First-principles data

formula, symmetry, method, change in the lowest direct HSE06 energy gap per unit volumetric strain [eV]
fluorite-type HgF2, -, HSE06 under pressure (with r2SCAN's cells and pressures), -0.21
Rb5S2Cl, Pnma, HSE06 under pressure (with r2SCAN+rVV10's cells and pressures), -2.83
Rb2AgBrF8, Immm, HSE06 under pressure (with r2SCAN's cells and pressures), 0.19
K2TlAc3Se6, C2/m, HSE06 under pressure (with r2SCAN+rVV10's cells and pressures), 4.48
CsCuCl2, P3_221, HSE06 under pressure (with r2SCAN+rVV10's cells and pressures), -1.49
Sn5N2Se10, I-4, HSE06 under pressure (with r2SCAN's cells and pressures), 1.25